WMoSe4, 2D sheet, constrained to the WMoS4 lattice / DFT-PBEsol / electron affinity 3.75 eV